First-principles data

Crystal & Symmetry & System & measured & Functional & Computed band gap [eV] \\
\hline
FrSeO2F & No. 11 & (010) face, slab thickness = 9.9 Å & - & sX-LDA & 4.7 \\
thallium bromide & No. 194 & - & TlBr (cubic, Pm-3m): band gap = 2.68 eV (298 K) & GW (G₀W₀@r2SCAN) & 3.6 \\